Computed values

Calculations on Ta$_{6}$V$_{2}$CrCo$_{3}$ (space group Immm, #71) with MACE-MPA-0 (machine-learned potential) yield an isotropic aggregate V$_{S}$ of 2.277 km s⁻¹ and a θ$_{D}$ from elastic constants of 310.8 K.